Calculated properties

Formula; Space group; Functional; Result
BiCe3Na4S8; #166; r2SCAN shifted to the HSE06 gap; "long-wavelength refractive index 2.15; ε_inf 4.61; n at 589 nm 2.21; Δn (long-wavelength limit) 0.121; birefringence at a wavelength of 589 nm 0.138; Vd 24"
AlNiTeO6; #102; r2SCAN+U shifted to the HSE06 gap; "long-wavelength refractive index 2.25; ε_inf 5.05; n at 589 nm 2.54; Δn (long-wavelength limit) 0.311; birefringence at a wavelength of 589 nm 0.375; lowest photon energy with direct absorption coefficient α_dir ≥ 1 μm⁻¹ 2.20 eV"
Sn2VF8; C2/m; r2SCAN+U+rVV10 shifted to the HSE06 gap; "long-wavelength refractive index 1.78; ε_inf 3.15; n at 589 nm 1.82; Δn (long-wavelength limit) 0.059; birefringence at a wavelength of 589 nm 0.066; Vd 20"
C13H18N2O5; #4; r2SCAN+rVV10 shifted to the HSE06 gap; "long-wavelength refractive index 1.66; ε_inf 2.76; n at 589 nm 1.69; Δn (long-wavelength limit) 0.165; birefringence at a wavelength of 589 nm 0.186; Vd 35"
Cs4Pm3TmS8; R-3m; r2SCAN+rVV10 shifted to the HSE06 gap; "long-wavelength refractive index 2.18; ε_inf 4.77; n at 589 nm 2.29; Δn (long-wavelength limit) 0.069; birefringence at a wavelength of 589 nm 0.088; Vd 14"
Be3K2Se4; #13; r2SCAN shifted to the HSE06 gap; "long-wavelength refractive index 2.14; ε_inf 4.60; n at 589 nm 2.22; Δn (long-wavelength limit) 0.052; birefringence at a wavelength of 589 nm 0.060; Vd 23"
PuTlNaF6; #163; r2SCAN shifted to the HSE06 gap; "long-wavelength refractive index 1.51; ε_inf 2.28; n at 589 nm 1.52; Δn (long-wavelength limit) 0.029; birefringence at a wavelength of 589 nm 0.031; Vd 53"
TiOSCl6; #2; r2SCAN+U+rVV10 shifted to the HSE06 gap; "long-wavelength refractive index 1.96; ε_inf 3.84; n at 589 nm 2.04; Δn (long-wavelength limit) 0.205; birefringence at a wavelength of 589 nm 0.233; Vd 15"
SrBaLi2AsP; #156; r2SCAN shifted to the HSE06 gap; "long-wavelength refractive index 2.72; ε_inf 7.42; n at 589 nm 3.29; Δn (long-wavelength limit) 0.231; birefringence at a wavelength of 589 nm 0.396; lowest photon energy with direct absorption coefficient α_dir ≥ 1 μm⁻¹ 1.79 eV"
La3AsO3; #12; r2SCAN shifted to the HSE06 gap; "long-wavelength refractive index 2.61; ε_inf 6.81; n at 589 nm 3.03; Δn (long-wavelength limit) 0.272; birefringence at a wavelength of 589 nm 0.701; lowest photon energy with direct absorption coefficient α_dir ≥ 1 μm⁻¹ 1.82 eV"
Ta2NiO6; #136; r2SCAN+U shifted to the HSE06 gap; "long-wavelength refractive index 2.19; ε_inf 4.78; n at 589 nm 2.25; Δn (long-wavelength limit) 0.086; birefringence at a wavelength of 589 nm 0.088; Vd 26"
TiNp3K2O12; #166; r2SCAN shifted to the HSE06 gap; "long-wavelength refractive index 2.06; ε_inf 4.26; n at 589 nm 2.15; Δn (long-wavelength limit) 0.022; birefringence at a wavelength of 589 nm 0.013; Vd 18"